1. substitutional Al impurity at a lattice site 2.2 Å beneath the (110) surface of W: RPBE on rescaled rev-vdW-DF2 geometries (remark: the same calculation in rev-vdW-DF2 missed its lab check on pure metals) energy to replace one tungsten atom with aluminum using the elemental solids as reservoirs 0.21 eV, energy change on moving the impurity to this site from an equivalent site 4.4 Å below the surface 0.14 eV
2. Zn substituting for one Si atom at a depth of 2.5 Å in Si-terminated tetragonal MoSi2(112): BEEF-vdW on rescaled rev-vdW-DF2 geometries (remark: the same calculation in rev-vdW-DF2 missed its lab check on pure metals) energy to replace one silicon atom with zinc using the elemental solids as reservoirs 1.20 eV, energy change on moving the impurity to this site from an equivalent site 4.4 Å below the surface -0.08 eV